First-principles data

HSE06 run on single oxygen vacancy near the interface between (100)-oriented orthorhombic HfO2 and the amorphous SiO2 beneath it, 4.5 Å into the orthorhombic HfO2 from interface 1, at a site bonded to 3 Hf (remark: one site in one model) finished: net spin moment (charge state +2) = 0.00 μB, shortest distance across the vacancy, Hf-Hf (charge state +2) = 3.84 Å
HSE06 run on hydrogen interstitial close to the amorphous Y2O3/amorphous SiO2 interface, 5.6 Å into the amorphous Y2O3 from interface 2, bonded to 1 O + 1 Y at charge +1, bonded to 4 Y at charge -2 (remark: one site in one model; its depth differs with its charge) finished: net spin moment (charge state -2) = 1 μB, length of the H atom's shortest bond, to Y (charge state -2) = 2.107 Å, intrinsic atomic orbital (IAO) charge of the H atom (charge state -2) = -0.26 e, largest Hirshfeld spin of one atom, on Y (charge state -2) = 0.27 μB
HSE06 run on interstitial O near the interface of SiO2 with the polar 4H-SiC faces, (0001) and (000-1), 2.0 Å into the amorphous SiO2 from interface 2, the C face, (000-1), of 4H-SiC against SiO2, bonded to 1 O + 1 Si at charge 0, bonded to 2 Si at charge -2 (remark: one site in one model; its rebonding leaves an atom further out short of a bond; its depth differs with its charge) finished: net spin moment (charge state -2) = 0.00 μB, length of the O atom's shortest bond, to Si (charge state -2) = 1.578 Å, intrinsic atomic orbital (IAO) charge of the O atom (charge state -2) = -0.94 e
HSE06 run on an O vacancy with added 2 H near the interface of orthorhombic Hf0.5Zr0.5O2(100) on amorphous SiO2, 3.0 Å into the orthorhombic Hf0.5Zr0.5O2 from interface 1 (remark: one site in one model) finished: net spin moment (charge state -1) = 1 μB, largest Hirshfeld spin of one atom, on Zr (charge state -1) = 0.59 μB
HSE06 run on interstitial H near the interface of SiO2 on GaN(1-100), 3.3 Å into the amorphous SiO2 from interface 1, bonded to 1 O at charge +1, bonded to 1 Si at charge -1 (remark: one site in one model) finished: net spin moment (charge state 0) = 1 μB, intrinsic atomic orbital (IAO) charge of the H atom (charge state 0) = 0.02 e, largest Hirshfeld spin of one atom, on H (charge state 0) = 0.76 μB
HSE06 run on Al-site In near the a-Al2O3/a-InGa3Zn2O8 interface, 0.0 Å into the amorphous InGa3Zn2O8 from interface 2, at a site bonded to 4 O (remark: one site in one model) finished: net spin moment (charge state 0) = 0.00 μB, length of the In atom's shortest bond, to O (charge state 0) = 2.005 Å, intrinsic atomic orbital (IAO) charge of the In atom (charge state 0) = 1.29 e
HSE06 run on V_Ga-H complex near the interface of Al2SiO5 on GaN(0001), 3.5 Å into the GaN from interface 1, the Ga face, (0001), of GaN against Al2SiO5 (remark: one site in one model; a broken-symmetry spin state) finished: net spin moment (charge state +1) = 1 μB, length of the H atom's shortest bond, to N (charge state +1) = 1.019 Å, intrinsic atomic orbital (IAO) charge of the H atom (charge state +1) = 0.29 e, largest Hirshfeld spin of one atom, on N (charge state +1) = 0.78 μB
HSE06 run on N on Si's site with added H near the interface of SiO2 on Si0.75Ge0.25(001) strained to Si, 8.1 Å into the Si0.75Ge0.25 from interface 1 (remark: one site in one model) finished: net spin moment (charge state +1) = 1 μB, largest Hirshfeld spin of one atom, on Si (charge state +1) = 0.42 μB
HSE06 run on As on Ga's site near the interface of Al2O3 on cation-terminated In0.5Ga0.5As(001), 0.6 Å into the In0.5Ga0.5As from interface 1, the upper cation-terminated (001) face of In0.5Ga0.5As against Al2O3, at a site bonded to 2 As + 2 O (remark: one site in one model) finished: net spin moment (charge state 0) = 0.00 μB, length of the As atom's shortest bond, to O (charge state 0) = 1.737 Å, intrinsic atomic orbital (IAO) charge of the As atom (charge state 0) = 0.91 e
HSE06 run on Ta_W in freestanding 1L WS2 (2H phase, biaxial strain ε = +4%) (remark: such sites, shapes and spins missed their lab check) finished: net spin moment (charge +1) = 0.0 μB, distance from the Ta atom to its nearest neighbour, S (charge +1) = 2.47 Å, Bader charge of the Ta atom (charge +1) = 1.92 e, net spin moment (charge 0) = 1 μB, distance from the Ta atom to its nearest neighbour, S (charge 0) = 2.47 Å, Bader charge of the Ta atom (charge 0) = 1.91 e
HSE06 run on regular Si-Si bond with added Cl near the SiO2/Si(001) interface (model 3), 1.6 Å into the Si from interface 1 (remark: one site in one model; the passivant doesn't stay bonded at the defect; its depth differs with its charge) finished: net spin moment (charge state -1) = 0.00 μB, length of the Cl atom's shortest bond, to Si (charge state -1) = 2.317 Å, intrinsic atomic orbital (IAO) charge of the Cl atom (charge state -1) = -0.40 e
HSE06 run on oxygen vacancy with incorporated hydrogen near the interface between amorphous Al2O3 and the amorphous SiO2 beneath it, 0.5 Å into the amorphous SiO2 from interface 1 (remark: one site in one model; the defect moves or rebonds away from this site) finished: net spin moment (charge state 0) = 1 μB, length of the H atom's shortest bond, to Si (charge state 0) = 1.450 Å, intrinsic atomic orbital (IAO) charge of the H atom (charge state 0) = -0.11 e, largest Hirshfeld spin of one atom, on Si (charge state 0) = 0.56 μB
HSE06 run on Ni_ads on free-standing monolayer puckered SnS (remark: the same atoms are lower as another defect; such sites, shapes and spins missed their lab check) finished: net spin moment (charge +2) = 0.0 μB, distance from the Ni atom to its nearest neighbour, S (charge +2) = 2.18 Å, height of the Ni atom above the sheet's outer atomic plane (charge +2) = 0.08 Å, Bader charge of the Ni atom (charge +2) = 0.28 e, net spin moment (charge +1) = 1 μB, distance from the Ni atom to its nearest neighbour, S (charge +1) = 2.23 Å
HSE06 run on V_O near the HfO2/GaAs(001) interface (Ga-terminated GaAs), 2.3 Å into the amorphous HfO2 from interface 2, the lower cation-terminated (001) face of GaAs against HfO2, at a site bonded to 3 Hf (remark: one site in one model; the defect moves or rebonds away from this site; a charge may be bound only by the small cell) finished: net spin moment (charge state +1) = 1 μB, shortest distance across the vacancy, Hf-Hf (charge state +1) = 3.20 Å, largest Hirshfeld spin of one atom, on Hf (charge state +1) = 0.43 μB
HSE06 run on a Ge vacancy near the interface of SiO2 on Si0.5Ge0.5(001) strained to Si, 3.7 Å into the Si0.5Ge0.5 from interface 1, at a site bonded to 1 Ge + 3 Si (remark: one site in one model) finished: net spin moment (charge state 0) = 0.00 μB, shortest distance across the vacancy, Si-Si (charge state 0) = 2.61 Å
HSE06 run on Hf-site In near the a-HfO2/a-In3GaZn2O8 interface, 2.1 Å into the amorphous HfO2 from interface 2, at a site bonded to 7 O (remark: one site in one model) finished: net spin moment (charge state +1) = 0.00 μB, length of the In atom's shortest bond, to O (charge state +1) = 2.114 Å, intrinsic atomic orbital (IAO) charge of the In atom (charge state +1) = 1.19 e
HSE06 run on regular Ge-Ge bond near the GeO2/Ge(001) interface with an F atom added, 1.1 Å into the Ge from interface 1 (remark: one site in one model) finished: net spin moment (charge state 0) = 1 μB, length of the F atom's shortest bond, to Ge (charge state 0) = 1.790 Å, intrinsic atomic orbital (IAO) charge of the F atom (charge state 0) = -0.55 e, largest Hirshfeld spin of one atom, on Ge (charge state 0) = 0.40 μB
HSE06 run on O vacancy near the interface of ZrO2 on SiO2 on Si(001), 0.1 Å into the amorphous ZrO2 from interface 3, the second interface of SiO2 with ZrO2, at a site bonded to 1 Si + 2 Zr (remark: one site in one model) finished: net spin moment (charge state +1) = 1 μB, shortest distance across the vacancy, Zr-Zr (charge state +1) = 3.20 Å, largest Hirshfeld spin of one atom, on Zr (charge state +1) = 0.39 μB
HSE06 run on interstitial H near the interface of SiO2 on the polar faces of Al0.25Ga0.75N, 3.6 Å into the amorphous SiO2 from interface 2, the N face, (000-1), of Al0.25Ga0.75N against SiO2, bonded to 1 O at charge +1, bonded to 1 Ga at charge -1 (remark: one site in one model) finished: net spin moment (charge state +1) = 0.00 μB, length of the H atom's shortest bond, to O (charge state +1) = 0.976 Å, intrinsic atomic orbital (IAO) charge of the H atom (charge state +1) = 0.43 e
HSE06 run on W on Ga's site with added H near the interface of amorphous SiO2 on amorphous InGaZnO4 (model 2), 1.8 Å into the amorphous InGaZnO4 from interface 1 (remark: one site in one model; the passivant doesn't stay bonded at the defect) finished: net spin moment (charge state +2) = 0.00 μB
rev-vdW-DF2 on r2SCAN+rVV10 geometries run on isolated N atom on free-standing graphene containing a 21.8° tilt GB composed of five- and seven-membered rings, where it lands (remark: bonds of the sheet break open) finished: net spin moment = 0.99 μB
HSE06 run on an O vacancy near the interface of amorphous La2O3 on amorphous SiO2, 6.1 Å into the amorphous La2O3 from interface 1, at a site bonded to 4 La (remark: one site in one model) finished: net spin moment (charge state -1) = 1 μB, shortest distance across the vacancy, La-La (charge state -1) = 4.14 Å, largest Hirshfeld spin of one atom, on La (charge state -1) = 0.15 μB
HSE06 run on O vacancy near the interface of HfO2/SiO2 on Si(001) (model 2), 0.3 Å into the amorphous HfO2 from interface 3, the second interface of SiO2 with HfO2, at a site bonded to 3 Hf (remark: one site in one model; the defect moves or rebonds away from this site) finished: net spin moment (charge state +2) = 0.00 μB, shortest distance across the vacancy, Hf-Hf (charge state +2) = 3.24 Å
HSE06 run on interstitial O near the interface of Al2O3 on Al0.25Ga0.75N(0001), 4.8 Å into the Al0.25Ga0.75N from interface 1, the Ga face, (0001), of Al0.25Ga0.75N against Al2O3, bonded to 2 Al + 2 Ga at charge +2, bonded to 3 Al at charge -2 (remark: one site in one model; the defect moves or rebonds away from this site) finished: net spin moment (charge state -2) = 0.00 μB, length of the O atom's shortest bond, to Al (charge state -2) = 1.733 Å, intrinsic atomic orbital (IAO) charge of the O atom (charge state -2) = -0.91 e
rev-vdW-DF2 on r2SCAN+rVV10 geometries run on system of one NO molecule and an unsupported graphene layer with a benzene-like C6 unit cut out and each of the 6 rim atoms functionalized with one H, at the transition state for passing through finished: net spin moment = 1 μB
HSE06 run on oxygen vacancy (V_O) close to the interface between amorphous La2O3 and amorphous HfO2, 5.7 Å into the amorphous La2O3 from interface 1, at a site bonded to 4 La (remark: one site in one model) finished: net spin moment (charge state -2) = 0.00 μB, shortest distance across the vacancy, La-La (charge state -2) = 3.56 Å, largest Hirshfeld spin of one atom, on La (charge state -2) = -0.10 μB
HSE06 run on oxygen vacancy with incorporated sulfur near the interface between amorphous Al2O3 and the amorphous InGaZnO4 beneath it, 0.6 Å into the amorphous Al2O3 from interface 1 (remark: one site in one model; the passivant doesn't stay bonded at the defect; its depth differs with its charge) finished: net spin moment (charge state +6) = 0.00 μB, length of the S atom's shortest bond, to O (charge state +6) = 1.486 Å, intrinsic atomic orbital (IAO) charge of the S atom (charge state +6) = 1.72 e
HSE06+D3(BJ) run on interstitial H near the interface of amorphous Al2O3 on SnO(001), 0.2 Å into the SnO from interface 1, bonded to 1 O at charge +1, bonded to 1 Sn at charge -1 (remark: one site in one model) finished: net spin moment (charge state +1) = 0.00 μB, length of the H atom's shortest bond, to O (charge state +1) = 0.978 Å, intrinsic atomic orbital (IAO) charge of the H atom (charge state +1) = 0.38 e
HSE06 run on O vacancy near the interface of Hf0.5Zr0.5O2 on SiO2 on Si(001), 1.0 Å into the amorphous SiO2 from interface 4, the lower (001) face of Si against SiO2, at a site bonded to 2 Si (remark: one site in one model) finished: net spin moment (charge state +1) = 1 μB, shortest distance across the vacancy, Si-Si (charge state +1) = 3.64 Å, largest Hirshfeld spin of one atom, on Si (charge state +1) = 0.54 μB
HSE06 run on a Si vacancy near the interface of HfO2/SiO2 on Si0.75Ge0.25(001) strained to Si, 4.5 Å into the Si0.75Ge0.25 from interface 4, the lower (001) face of Si0.75Ge0.25 against SiO2, at a site bonded to 1 Ge + 3 Si (remark: one site in one model) finished: net spin moment (charge state -2) = 0.00 μB, shortest distance across the vacancy, Si-Ge (charge state -2) = 2.82 Å
r²SCAN run on atomic Ge incorporated interstitially in silicon-rich a-SiN:H ([H] = 13 at.%), charge 0, mean over cells' lowest sites (remark: the glass is a bond-switching model) finished: net spin moment = 0.0 μB
HSE06 run on an N vacancy near the interface of amorphous Al2O3 on amorphous Si3N4, 3.1 Å into the amorphous Si3N4 from interface 2, at a site bonded to 3 Si (remark: one site in one model) finished: net spin moment (charge state +3) = 0.00 μB, shortest distance across the vacancy, Si-Si (charge state +3) = 3.05 Å